DFT results

Within transition-state theory on HSE06-D3(BJ)//r2SCAN+rVV10, the reaction O-H* + HfCp2Me2 → O-Hf(C5H5)2Me* + CH4 (HfCp2Me2 = bis(cyclopentadienyl)dimethylhafnium) at a full inhibitor layer of bis(dimethylamino)dimethylsilane (bound by SiMe2(NMe2)2 + H* → SiC4H12N* + C2H7N; 2.1 per nm²), less one molecule per cell, on a-SiO2 with an OH site density of 4.1 sites/nm² (1.45 nm² cell, gas at 10 Pa) (remark: not checked against measurements; one patch of a glass that a learned potential made; the reference layer relaxed to a lower form; the slab has a lower form; with estimated vibrations) is found to have an Arrhenius E_a of the reaction from the adsorbed state at 250 °C of 0.80 eV, a log10 of the first-order rate constant for reaction of the adsorbed species, in s⁻¹, at 250 °C of 4.7, a log10 k_r (reverse reaction, k_r in s⁻¹) at 250 °C of -9.7, a base-10 logarithm of the product desorption rate constant in s⁻¹ at 250 °C of 12.7 and a lg of the reactive collision probability at the surface at 250 °C of -5.2.
Within transition-state theory on r2SCAN+rVV10, the reaction N-H* + Mo(NtBu)2(NMe2)2 → N-Mo(NtBu)2(NMe2)* + HNMe2 (Mo(NtBu)2(NMe2)2 = bis(tert-butylimido)bis(dimethylamido)molybdenum) at a full inhibitor layer of acetylacetone (enol) (bound by Hacac + NH2* → C5H7O2* + NH3; 3.4 per nm²), less one molecule per cell, on amorphous Si3N4 film surface with NH2 and NH site densities of 4.3 and 4.3 nm⁻², respectively (1.16 nm² cell, gas at 10 Pa) (remark: not checked against measurements; crowded by its periodic images; from a constrained structure, not a true saddle; its edge-sharing tetrahedra may be unusually reactive; one patch of a glass that a learned potential made; the slab has a lower form; with estimated vibrations) is found to have an Arrhenius E_a of the reaction from the adsorbed state at 250 °C of 3.18 eV, a log₁₀ of the Arrhenius prefactor for the surface reaction starting from the adsorbed state, in s⁻¹, at 250 °C of 10.7 and a log10 of the first-order rate constant for reaction of the adsorbed species, in s⁻¹, at 250 °C of -20.0.
The reaction Mo(CO)6 → Mo(CO)5* + CO on a-HfO2 with an OH site density of 6.7 sites/nm² (1.19 nm² cell, gas at 10 Pa) was studied in transition-state theory on optB88-vdW//r2SCAN+rVV10 (remark: r2SCAN+rVV10 missed its lab check on sticking probabilities; one patch of a glass that a learned potential made), where its Arrhenius E_a of the reaction from the adsorbed state at 250 °C equals 1.08 eV, its log10 of the first-order rate constant for reaction of the adsorbed species, in s⁻¹, at 250 °C equals 2.4, its log10 k_r (reverse reaction, k_r in s⁻¹) at 250 °C equals 7.8 and its lg of the reactive collision probability at the surface at 250 °C equals -7.5.
Within transition-state theory on ωB97M-V//r2SCAN+rVV10, the reaction O-H* + SiHCl3 → O-SiHCl2* + HCl on a-Al2O3 with an OH site density of 7.2 sites/nm² (1.11 nm² cell, gas at 10 Pa) (remark: r2SCAN+rVV10 missed its lab check on sticking probabilities; includes a surface proton's move; one patch of a glass that a learned potential made; other bonds change too; the slab has a lower form) is found to have an Arrhenius E_a of the reaction from the adsorbed state at 250 °C of 0.10 eV and a log10 of the first-order rate constant for reaction of the adsorbed species, in s⁻¹, at 250 °C of 11.9.